DFT results

When Ca segregant at the Σ3 (111)[1-10] STGB in bcc Mo (one impurity atom per 0.69 nm²) is calculated with RPBE (remark: only its sign in r2SCAN was checked against measurements), the Rice-Wang change in the work of separation per solute atom (negative if embrittling) (solute at its most stable site on either fracture surface) is -3.06 eV.